Calculated properties

aqueous-phase oxidation of the germanium–silicon bond in GeH(SiH3)(OH)-SiH3 (a model cluster for SiGe) using H2O2 as the oxidant along with HF, 3 further explicit waters, etchant at 1 mol/L, its parts already together, multistep oxidation / r2SCAN-D4/SMD//B3LYP-D4 (remark: this method missed its lab check; ωB97M-V's barriers for Ge and SiGe are far above those from measured etch rates) / Gibbs energy barrier at 25 °C (largest rise from the reactants or any minimum reached first): 60.2 kJ/mol / log10 of the Eyring rate per bond in s⁻¹ (25 °C, 1 mol/L of preassociated etchant): 2.2
Si–N bond-breaking reaction of Si(OH)2F-NHSiH3 (a cluster representing silicon nitride) with HF and H3PO4 in water, 3 further explicit waters, etchant at 1 mol/L, its parts already together, an alternative to the lowest path found, associative path / r2SCAN-D4/SMD//B3LYP-D4 (remark: this method missed its lab check; ωB97M-V's Si-N barriers are far below those from measured etch rates) / Gibbs energy barrier at 25 °C (largest rise from the reactants or any minimum reached first): 45.4 kJ/mol
aqueous cleavage of the Si-Si bond of SiH(NH2)2-SiH3 (a cluster model of silicon-rich nitride) by F⁻, 3 further explicit waters, etchant at 1 mol/L, associative path / ωB97M-V/SMD//B3LYP-D4 (remark: this method missed its lab check) / Gibbs energy barrier at 25 °C (largest rise from the reactants or any minimum reached first): 56.8 kJ/mol / log10 of the Eyring rate per bond in s⁻¹ (25 °C, 1 mol/L of etchant): 2.8 / log10 of the second-order Eyring rate constant per bond in L mol⁻¹ s⁻¹ (25 °C, dilute limit): 2.8
H3O⁺-assisted hydrolysis of WO2(OH)–OWO2OH (a cluster mimicking WO3) at the W–O bond in water, no further explicit waters, etchant at 1 mol/L, hydrolysis / ωB97M-V/SMD//B3LYP-D4 (remark: this method missed its lab check; rough, as its top isn't a saddle; the metal has fewer neighbors than in many solids, so may react far more easily than its film; the metal may hold too few waters; with so few waters the barrier may be far off; ωB97M-V's barriers on metals are below measured ones; forms with a further bridge, which can be much lower, were left out) / Gibbs energy barrier at 25 °C (largest rise from the reactants or any minimum reached first): 32.8 kJ/mol / log10 of the Eyring rate per bond in s⁻¹ (25 °C, 1 mol/L of etchant): 7.0
the aqueous cleavage of the Si-N bond of Si(OH)3-NHSi(NH2)3 (a cluster model of silicon nitride) by F⁻, 3 further explicit waters, etchant at 1 mol/L, an alternative to the lowest path found, associative path / r2SCAN-D4/SMD//B3LYP-D4 (remark: this method missed its lab check; ωB97M-V's Si-N barriers are far below those from measured etch rates) / Gibbs energy barrier at 25 °C (largest rise from the reactants or any minimum reached first): 56.9 kJ/mol
the aqueous cleavage of the Si-N bond of SiH(OH)2-NHSiH3 (a cluster model of silicon nitride) by HF with HCl, 3 further explicit waters, etchant at 1 mol/L, its parts already together, associative path / LC-ωPBE-D3(BJ)/SMD//B3LYP-D4 (remark: this method missed its lab check; ωB97M-V's Si-N barriers are far below those from measured etch rates) / Gibbs energy barrier at 25 °C (largest rise from the reactants or any minimum reached first): 27.0 kJ/mol / log10 of the Eyring rate per bond in s⁻¹ (25 °C, 1 mol/L of preassociated etchant): 8.1
NH3-aided aqueous reaction of water with the SiGe model cluster Ge(SiH3)3-SiH3 that breaks the Ge–Si bond, 3 further explicit waters, etchant at 1 mol/L, direct path with no adduct / PBE0-D3(BJ)/SMD//B3LYP-D4 (remark: this method missed its lab check; ωB97M-V's barriers for Ge and SiGe are far above those from measured etch rates) / Gibbs energy barrier at 25 °C (largest rise from the reactants or any minimum reached first): 174.1 kJ/mol / log10 of the Eyring rate per bond in s⁻¹ (25 °C, 1 mol/L of etchant): -17.7
Ti(OH)3-OTi(OH)3 + NH2OH(aq) (Ti–O cleavage, attack via the etchant's O, TiO2 cluster model), 3 further explicit waters, etchant at 1 mol/L, a path on which the metal first binds the new group / ωB97M-V/C-PCM//B3LYP-D4 (remark: this method missed its lab check; the metal has fewer neighbors than in many solids, so may react far more easily than its film; the metal may hold too few waters; ωB97M-V's barriers on metals are below measured ones; forms with a further bridge, which can be much lower, were left out) / Gibbs energy barrier at 25 °C (largest rise from the reactants or any minimum reached first): 52.8 kJ/mol / log10 of the Eyring rate per bond in s⁻¹ (25 °C, 1 mol/L of etchant): 3.5
Si–H oxidation in Si(SiH3)(OH)2–H (Si cluster model) by H2SO5(aq), 3 further explicit waters, etchant at 1 mol/L, its parts already together, an alternative to the lowest path found, one-step oxidation / PBE0-D3(BJ)/SMD//B3LYP-D4 (remark: this method missed its lab check) / Gibbs energy barrier at 25 °C (largest rise from the reactants or any minimum reached first): 94.3 kJ/mol
Al–N bond cleavage in Al(OH)2(H2O)-NH2 (a cluster model of AlN) by OH⁻ in aqueous solution, 3 further explicit waters, etchant at 1 mol/L, hydrolysis / ωB97M-V/C-PCM//B3LYP-D4 (remark: this method missed its lab check; the metal has fewer neighbors than in many solids, so may react far more easily than its film; the metal may hold too few waters; ωB97M-V's barriers on metals are below measured ones) / Gibbs energy barrier at 25 °C (largest rise from the reactants or any minimum reached first): 0.0 kJ/mol / log10 of the Eyring rate per bond in s⁻¹ (25 °C, 1 mol/L of etchant): 12.8
the aqueous cleavage of the Si-N bond of Si(NH2)2-NH in the ring Si(NH2)2NH(SiH2NH)3 (a cluster model of silicon nitride) by acid hydrolysis with H3O⁺, 3 further explicit waters, etchant at 1 mol/L, an alternative to the lowest path found, associative path / ωB97M-V/C-PCM//B3LYP-D4 (remark: this method missed its lab check; ωB97M-V's Si-N barriers are far below those from measured etch rates) / Gibbs energy barrier at 25 °C (largest rise from the reactants or any minimum reached first): 67.8 kJ/mol
aqueous-phase reaction SiF3-Si(GeH3)3 + H2O (Si–Si cleavage, SiGe cluster model), 3 further explicit waters, in pure water, associative path / ωB97M-V/C-PCM//B3LYP-D4 (remark: this method missed its lab check) / Gibbs energy barrier at 25 °C (largest rise from the reactants or any minimum reached first): 92.5 kJ/mol / log10 of the Eyring rate per bond in s⁻¹ (25 °C, in pure water): -3.4